Calculations on the gas-phase unimolecular decomposition of the OsOF cation to OsO + F⁺ with ωB97M-V//ωB97X-D3(BJ) (remark: not checked against measurements; a ground state's spin is unsure; spin-contaminated; lacks the spin-orbit correction) yield a dissociation energy at 0 K of 13.43 eV.